Q: What does r2SCAN meta-GGA give for a defect pair of a tin substitutional on gallium and a calcium substitutional on gallium in gallium nitride (charge 0, atom: Ca with 4 N at 2.21 to 2.26 Å, part of the defect)?
A: The ground-state Bader charge of Ca is 1.43 e.